Computed values

- m-hafnium oxide, calcium–carbon defect pair (Ca_Hf–C_O), charge -1, spin 1/2, on the O site with 3 Hf at a mean 2.08 Å, about C1 symmetry, nucleus: O with 3 Hf at 2.05 to 2.09 Å, 2.76 Å from the atom with the most spin: PBEsol on HSE06 geometries (remark: the sign means little, as η is near 1) ¹⁷O quadrupole coupling constant -0.67 MHz
- alpha-Al2O3 (R-3c), F on O's site next to Zn on Al's site, charge -1, spin 1/2, about C1 symmetry, nucleus: O with 4 Al at 1.86 to 1.98 Å, 3.17 Å from the atom with the most spin: r²SCAN on HSE06 geometries (remark: this charge is never the stable one) ¹⁷O quadrupole coupling constant 2.19 MHz, atomic spin population (Voronoi partitioning) 0.070 electrons